formula	symmetry	system	method	remark	result
Al3Ta (tantalum trialuminide)	I4/mmm	substitutional Cl impurity at the Al site, Al 2b site, D0_22 structure	r2SCAN + defect scattering theory	not checked against measurements; only the initial slope, as a whole at.% may add far less; spin-orbit coupling would change it	Tr(Δρ0)/(3c) (c → 0) 212 μΩ cm per at.%; a-axis residual resistivity per atomic percent in the dilute limit 236 μΩ cm per at.%; residual resistivity increase per at.% of defects along [001], dilute limit 165 μΩ cm per at.%
pristine (100) surface of TiN	-	reaction [C2H3O2]* + MoOF4 → F* + [C2H3O2]MoOF3* at a full inhibitor layer of acetic acid (bound by AcOH → C2H3O2* + ½ H2; 5.6 per nm²), in-plane cell area 1.78 nm²	r2SCAN+rVV10	-	atoms-in-molecules (AIM) charge of the reacting Ti atom at the transition state 1.94 e; atoms-in-molecules (AIM) charge of the reacting O atom at the transition state -1.25 e; atoms-in-molecules (AIM) charge of the reacting Mo atom at the transition state 2.79 e; atoms-in-molecules (AIM) charge of the reacting F atom at the transition state -0.65 e
C-type yttrium oxide	-	Zr at the Y position (Zr_{Y}), Wyckoff 8a site, 6-fold coordinated by O, mean neighbour distance 2.28 Å	DFT-HSE06	less sure for a partly filled d or f shell; a lower state may be missing; the carriers may be the host's own; a charge may not be stable; the host's gap may be too narrow; this method missed its lab check	E(0/−) - E_VBM 5.43 eV; E_CBM - E(0/−) 0.23 eV
interstitial B at the Σ3 (112)[1-10] symmetric tilt grain boundary in fluorite CoSi2	-	1 solute atom per 1.04 nm²	RPBE	not checked against measurements; the fracture surfaces are metastable	Rice-Wang change in cleavage work per impurity atom (negative when embrittling), impurity at its minimum-energy site on either cleaved surface -0.36 eV
one extra H2O molecule (intact or dissociated into two OH groups) in a-InGaZnO4 (cooling rate 270 K/ps)	-	at a site beside a void where it rests at charge 0 as two hydroxyls, with O bonded to Zn at 2.00 Å, Zn at 2.06 Å, Ga at 2.11 Å, and O bonded to Zn at 2.06 Å, In at 2.11 Å, Fermi level at the conduction band minimum, against water vapour	DFT-r2SCAN	a learned potential made the glass; not checked against measurements, and a related check on crystals missed; without dispersion; one site in one model	formation energy in charge state 0 -1.41 eV
gas-phase dissociative electron attachment e⁻ + AlMe2(OH2) → AlMe(OH2) + CH3⁻	-	-	PBE0-D3(BJ)//ωB97X-D3(BJ)	not checked against measurements	0 K thermochemical threshold energy 2.26 eV
subsurface interstitial O under the stepped Ru(10-15) surface	-	1.0 O atoms/nm², most stable site 2.15 to 4.3 Å deep	BEEF-vdW on rescaled rev-vdW-DF2 geometries	the same calculation in rev-vdW-DF2 missed its lab check on pure metals	O incorporation energy referenced to gaseous H2O minus H2 (negative means exothermic) 3.38 eV; energy with respect to surface-adsorbed O 4.06 eV
gaseous BiBr3	-	name: bismuth tribromide	B2GP-PLYP-D3(BJ)//ωB97X-D3(BJ)	not checked against measurements	ionisation energy (vertical) 9.96 eV; adiabatic IP 9.67 eV; EA_v 1.53 eV; EA (adiabatic) 2.42 eV; vertical detachment energy of the anion 3.73 eV
gas-phase reaction [Cd(OMe)2]2 → 2 Cd(OMe)2	-	-	ωB97M(2)//PBE0-D3(BJ)	not checked against measurements	dissociation enthalpy (T = 298 K) 154.2 kJ mol⁻¹
(0001) surface of β-Si3N4 covered with NH2 (6.0 nm⁻²) and NH (6.0 nm⁻²)	-	reaction N-SiH2I* + H → N-SiHI* + H2 (hydrogen abstraction by a radical; following N-H* + SiH2I2 → N-SiH2I* + HI; the grafted Si is bonded to one NH of the surface), A_cell = 1.50 nm²	HSE06-D3(BJ)//r2SCAN+rVV10 with a CCSD(T) cluster correction	not checked against measurements	reaction energy after byproduct desorption, relative to the separated reactants -0.65 eV; energy of reaction with all products still adsorbed, relative to the isolated reactants -0.73 eV; gaseous product desorption energy 0.07 eV
an O vacancy near the interface of Al2O3 on 4H-SiC(0001)	-	0.5 Å into the amorphous Al2O3 from interface 2, the C face, (000-1), of 4H-SiC against Al2O3, at a site bonded to 1 Al + 1 C	DFT-HSE06	one site in one model; the carrier is trapped on other atoms nearby	net spin moment, q = -1 1 μ_B; smallest C-Al spacing across the vacancy for defect charge -1 2.23 angstrom; largest Hirshfeld atomic magnetic moment, on C, in charge state -1 0.55 μ_B
m-hafnium oxide	-	Re at the Hf position (Re_{Hf}), spin state with total moment 1 μB for defect charge +2 and 2 μB for defect charge +1	DFT-HSE06	-	ΔQ (+2/+1) 2.07 amu^½ Å; max. atomic displacement, +2/+1 0.10 angstrom
AlMe2Cl adsorbed on bare Rh(111)	-	coverage 1.01 per nm², intact	r2SCAN+rVV10	partly dissociated, with a bond stretched by over 18%; at best metastable, as a reacted form is lower in r2SCAN+rVV10	shortest bond from adsorbate Al to surface Rh 2.46 angstrom; shortest bond from adsorbate Cl to surface Rh 2.44 angstrom; shortest bond from adsorbate C to surface Rh 2.14 angstrom; maximum change in Al–C bond length upon adsorption 0.437 angstrom; maximum change in Al–Cl bond length upon adsorption 0.164 angstrom; maximum change in C–H bond length upon adsorption 0.017 angstrom
gas-phase dissociative electron attachment e⁻ + Nb(NtBu)Cl3 → NbCl3 + NtBu⁻	-	-	B2GP-PLYP-D3(BJ)//ωB97X-D3(BJ)	not checked against measurements; the double hybrid and the other functionals disagree	0 K thermochemical threshold energy 5.89 eV
Al5 cluster on W(110)	-	unreacted adsorbed state	r2SCAN+rVV10	this method missed its lab check	energy of the heaped or upright form less the flat-lying form 0.99 eV
loss of one Cl atom from adsorbed Al(C2H5)2Cl to the Al/Ni-terminated NiAl(110) surface, leaving Al(C2H5)2* and Cl*	-	-	rev-vdW-DF2	this method puts whole depositions too far uphill	energy of reaction with all species adsorbed separately 0.17 eV